DFT results

Mg₃S₂Se [#156]; BLYP (remark: doubtful: it includes the strain energy of another functional's geometry); E_f: -1.63 eV per atom
antifluorite Mg₂C, ε = -3.6% along [001], all other strain components zero; DFT (LDA); conduction-band effective mass: 0.27 m0